Calculated properties

1. orthorhombic TaNbBi₂ (Imm2): PBEsol mean atomic volume 22.4 A^3/atom
2. Ta3Nb4Ru7 (P4mm): PBEsol DOS near EF (about ±0.4 eV) 0.909 states/eV per atom
3. hexagonal InSn (P6₃/mmc): r2SCAN Debye temperature from elastic constants 139.2 K
4. GaN (P63/mmc): GW (G0W0@PBE) calculated electronic band gap 2.41 eV; vs measured: GaN (2H, P63mc): band gap 3.4 eV
5. orthorhombic SrIn₂Al₂ (Imm2): PBEsol calculated electronic band gap 0.00 eV
6. Li4TiCO6 (C2), -2% biaxial strain in the (001) plane: MACE-MPA-0 (machine-learned potential) energy relative to the unstrained structure 3.258 meV/atom, half-trace of the in-plane stress tensor (compression negative) -2.557 GPa
7. rhombohedral Tl₃AsS₃ (R3m), +1% equibiaxial strain in (112̄0): HSE06@PBE calculated electronic band gap 1.36 eV
8. rhombohedral copper chromium disulfide (CuCrS₂) (R3m), +3% equibiaxial strain in (0001): PET-OMat-S (machine-learned potential) (remark: without LO-TO splitting) highest phonon wavenumber at q = 0 (without LO–TO splitting) 380 cm⁻¹
9. hexagonal WTaTe₄ (P6̄m2): rev-vdW-DF2 mass per unit volume 9.249 g/cm^3, mean distance to the closest neighbouring atom 2.770 Å, a-axis lattice constant 3.605 Å, unit-cell edge length c 13.96 Å, mean Ta-site bond distance (CN = 6) 2.792 Å
10. tetragonal Ca₂ZrTiO₆ (P4/mmm): PBE a-axis lattice constant 4.035 Å, unit-cell edge length c 8.002 Å, mass per unit volume 4.018 g/cm^3, mean distance to the closest neighbouring atom 2.126 Å, shortest center-to-vertex distance in the Ti coordination polyhedron 1.902 Å, d_max from Ti to its first coordination shell 2.017 Å
11. monoclinic HfV₃O₈ (C2/m): PBE a-axis lattice constant 9.256 Å, b 5.945 Å, unit-cell edge length c 4.656 Å, mass per unit volume 5.954 g/cm^3, mean distance to the closest neighbouring atom 1.942 Å, cell angle beta (conventional cell) 90.67 degrees
12. lead selenide (PbSe), two-dimensional crystal: PW91 (remark: without LO-TO splitting) highest phonon wavenumber at q = 0 (without LO–TO splitting) 169 cm⁻¹